[GGA-PBE] Ag2O2Pt (R-3m): density of states within about 0.2 eV of the Fermi level = 0.269 states/eV per atom